According to PBEsol on HSE06 geometries, C on O's site next to interstitial Cu in α-Al2O3 (R-3c) (charge 0, spin 1/2, about C1 symmetry, nucleus: Cu with 1 C at 1.91 Å, 5 O at 2.04 to 2.10 Å and 2 Al at 2.21 to 2.23 Å, part of the defect and with the most spin) has a spin-up minus spin-down electron count in the atom's Voronoi cell of 0.365 electrons.
According to HSE06, La on Zr's site next to interstitial H in HfZrO4 (Pc) (polar orthorhombic phase, Hf and Zr in alternate (001) planes, charge -1, spin 1/2, about C1 symmetry, nucleus: La with 8 O at 2.21 to 2.93 Å and 1 H at 2.94 Å, part of the defect, 4.03 Å from the atom with the most spin) (remark: this charge is never the stable one) has a spin-up minus spin-down electron count in the atom's Voronoi cell of 0.002 electrons, a d-projected spin magnetization within the atom's PAW sphere of 0.001 electrons and a Nf↑ − Nf↓ in the atom's PAW sphere of 0.001 electrons.
According to r2SCAN on HSE06 geometries, the carbon-magnesium pair (CO–MgHf) in monoclinic hafnium(IV) oxide (P21/c) (charge 0, spin 1, on the O site with 3 Hf at a mean 2.08 Å, about C1 symmetry, nucleus: C with 1 O at 1.33 Å, 3 Hf at 2.34 to 2.74 Å and 1 Mg at 2.36 Å, part of the defect and with the most spin) (remark: the ground state is unsure) has a spin-up minus spin-down electron count in the atom's Voronoi cell of 1.225 electrons.
At the HSE06 level, the silicon-yttrium pair (SiZr–YZr) in monoclinic zirconium(IV) oxide (P21/c) (charge 0, spin 1/2, about C1 symmetry, nucleus: Y with 7 O at 2.14 to 2.39 Å, part of the defect, 4.01 Å from the atom with the most spin) (remark: a lower, rearranged state exists) shows a spin-up minus spin-down electron count in the atom's Voronoi cell of 0.000 electrons.